{"compound": "SiO₂(101) surface (α-cristobalite) bearing 4.9 OH/nm² as single silanols", "system": "reaction Hf-O-H* + ZnEt2 → Hf-O-ZnEt* + C2H6 (next cycle's ligand exchange; following O-H* + HfCl4 → O-HfCl3* + HCl and then O-HfCl3* + H2O → O-HfCl2(OH)* + HCl and then O-HfCl2(OH)* + H2O → O-HfCl(OH)2* + HCl and then O-HfCl(OH)2* + H2O → O-Hf(OH)3* + HCl; the grafted Hf is bonded to one O and one OH of the surface), 1.63 nm² cell", "method": "ωB97M-V//r²SCAN+rVV10", "remark": "r2SCAN+rVV10 missed its lab check on barriers", "activation barrier from the adsorbed state [eV]": 1.04, "ETS relative to separated reactants [eV]": 0.25, "reverse reaction barrier relative to the adsorbed product state [eV]": 1.81, "overall energy barrier including desorption (largest rise from any state to a later one) [eV]": 1.04}
{"compound": "amorphous Ga-Zn oxide (Ga:Zn = 2:1)", "system": "Zn atom (bonded to 4 O; 2.39 Å from the defect) at an O vacancy holding two H (charge +2; as one H on metal and a hydroxyl; the missing O was bonded to 3 Ga; nearest metals Ga at 1.6 Å, Ga at 2.0 Å, Ga at 2.3 Å, Zn at 3.1 Å and Ga at 3.2 Å)", "method": "HSE06 on r²SCAN geometries", "remark": "such values missed their lab check; a learned potential made the glass", "C_Q(⁶⁷Zn) [MHz]": -26.0}
{"compound": "cyclo[C(CCH2)CHCHCHCH] adsorbed on Al/Ir-terminated IrAl(110)", "method": "rev-vdW-DF2", "nearest-neighbour C_ads–Ir_surf distance [angstrom]": 2.15, "nearest-neighbour C_ads–Al_surf distance [angstrom]": 2.15, "longest intra-adsorbate C-C bond length [angstrom]": 1.50}
{"compound": "gas-phase ligand exchange Ir(C2H4)2Cp + AlCl3 → Ir(C2H4)2Cl + AlCpCl2", "method": "ωB97X-D3(BJ)", "Ir–C bond distance (reacting bond, first reactant) [angstrom]": 2.19, "Mayer bond order of the first reactant's reacting iridium–carbon bond": 1.98, "Hirshfeld charge q_Ir in reactant 1 [e]": 0.20, "r(Al-Cl) for the reacting bond of reactant 2 [angstrom]": 2.07, "Mayer bond order of the reacting Al-Cl bond in the second reactant": 1.27, "net atomic charge of Al in the second reactant from Hirshfeld analysis [e]": 0.54}
{"compound": "the aqueous cleavage of the In-P bond of In(OH)2(H2O)-PH2 (a cluster model of InP) by water", "system": "3 further explicit waters, in pure water, hydrolysis", "method": "ωB97M-V/C-PCM//B3LYP-D4", "remark": "this method missed its lab check; the change with temperature is unreliable; rough, as its top isn't a saddle; the metal has fewer neighbors than in many solids, so may react far more easily than its film; the metal may hold too few waters; ωB97M-V's barriers on metals are below measured ones", "log10 of the reaction rate per bond in 1/s from the Eyring equation for pure water at 80 °C": -4.5, "log10 of the reaction rate per bond in 1/s from the Eyring equation for pure water at 160 °C": -2.7}
{"compound": "monoclinic (P21/c) ZrO2 with uncompensated vacancies on 3.12% of the O sites", "system": "clamped to the polar phase's (111) plane at 0% biaxial strain, in its own lowest orientation, Zr32O62 cell", "method": "r2SCAN meta-GGA", "remark": "not checked against measurements; the monoclinic phase is strongly distorted", "one third of the trace of the static dielectric tensor at fixed strain": 28.2, "static relative permittivity perpendicular to the film, strain fixed, long axis ~55° and twofold axis ~55° from the normal, normal in its acute angle": 23.2, "mean electronic dielectric constant": 5.40, "smallest eigenvalue of the static εr tensor at zero strain change": 17.6, "intermediate principal component of the static permittivity tensor (clamped)": 25.5, "largest principal static εr at constant strain": 41.4}
{"compound": "one Cd adatom on free-standing monolayer h-BN with a four-atom hole (one N and its three neighbours) whose 6 rim atoms each carry one H", "method": "rev-vdW-DF2 on r²SCAN+rVV10 geometries", "remark": "not checked against measurements", "permeation barrier across the sheet, referenced to the landing site [eV]": 2.24}
{"compound": "CuAu-I ordered In₀.₅Ga₀.₅As", "space_group": "P4̄m2", "system": "Be interstitial migration, an ordered alloy, path: the lowest for long-range travel within one plane, charge +2", "method": "r2SCAN meta-GGA", "remark": "a rival form or path lies close; not checked against measurements", "lowest principal value of the elastic dipole difference, saddle point minus orientation-averaged ground state (positive = expansive) [eV]": -0.9, "ΔP2 (ΔP1 ≤ ΔP2 ≤ ΔP3), principal values of the saddle-point elastic dipole minus the orientation-averaged ground-state dipole, positive = expansive [eV]": -0.6, "ΔP_max, largest principal elastic dipole of the transition state after subtracting the orientation-averaged ground-state dipole (positive for dilatation of the crystal) [eV]": 3.1}
{"compound": "Σ75 52.2° asymmetric (3 4̄ 0)/(2 1̄1 10) GB in fcc Rh with segregated C", "system": "lowest arrangement found, 3.69 solute atoms per nm²", "method": "LAK + Landauer transport", "remark": "the same calculation in r2SCAN missed its lab check on pure metals' clean boundaries", "ΔRA relative to the clean boundary [fΩ m²]": 0.066, "RA product [fΩ m²]": 0.469, "average reflection probability R for electrons incident from the (3 4̄ 0) grain [%]": 52.6, "average reflection probability R for electrons incident from the (2 1̄1 10) grain [%]": 52.2, "Landauer conductance per unit area [×10¹⁵ S/m²]": 1.116}
{"compound": "bimolecular surface step on Al/Ni-terminated NiAl(110) that takes Ni(tmeda)Cl₂* + AlI₂* to Ni(tmeda)Cl* + AlClI₂*", "system": "tmeda: tetramethylethylenediamine", "method": "RPBE//rev-vdW-DF2", "remark": "this method puts whole depositions too far uphill; a pose with a barely broken bond is lower", "energy change of the surface reaction, each species adsorbed on its own [eV]": -0.85}
{"compound": "reaction WHOCl₃* + H* → WOCl₃* + H₂* on the W(110) surface", "method": "harmonic transition-state theory on r²SCAN+rVV10//rev-vdW-DF2", "remark": "the same calculation in rev-vdW-DF2 missed its lab check on barriers; the barrier may be far too high, as the path may not begin at the reactant's lowest pose; only an estimate, as no saddle converged", "log10 of the forward rate coefficient in s⁻¹ per surface site at 200 °C, for unit coverages of the reactants": 3.6, "log10 of the forward rate coefficient in s⁻¹ per surface site at 300 °C, for unit coverages of the reactants": 5.3, "log10 of the forward rate coefficient in s⁻¹ per surface site at 400 °C, for unit coverages of the reactants": 6.5, "log10 kb (s⁻¹ per site, unit coverages) at 300 °C": 8.5}
{"compound": "non-crystalline In–Ga–Zn oxide with [In]:[Ga]:[Zn] = 1:1:2", "system": "H atom (neighbours Zn at 1.67 Å (which has 3 O), In at 1.88 Å (5 O); nearest O at 2.73 and 2.83 Å) at an O vacancy holding one H (charge -1; as H on metal; the missing O was bonded to 3 In and 1 Zn; nearest metals Zn at 1.9 Å, In at 2.2 Å, In at 2.6 Å, In at 3.1 Å and Zn at 3.7 Å)", "method": "LAK on r²SCAN geometries", "remark": "such values missed their lab check, which had only other elements; a learned potential made the glass; metals trap two of the electrons, and in HSE06 such forms are almost never as stable as charge +1; includes a lasting rearrangement of the glass", "²H quadrupole coupling C_Q (eQV_zz/h) [MHz]": 0.073, "EFG asymmetry parameter η": 0.23}